Calculations on Ru8Ge2BP [I4mm] with r2SCAN (remark: doubtful: the cell and its end members may not have kept one structure) yield an energy of mixing from Ru4GeP and Ru4GeB in the P4mm structure of 5.779 meV/atom.